DFT results

| compound | system | functional | remark | σ_MT(E = 100 eV) [Å²] | σ_MT(E = 300 eV) [Å²] | σ_MT(E = 1000 eV) [Å²] | σ_MT(E = 3000 eV) [Å²] |
|---|---|---|---|---|---|---|---|
| an isolated pair of neutral P and Pb atoms | lowest electronic state found, classical scattering by the repulsive part of the potential, by centre-of-mass energy | scalar-relativistic Hartree-Fock | not checked against measurements | 4.42 | 2.70 | 1.45 | 0.728 |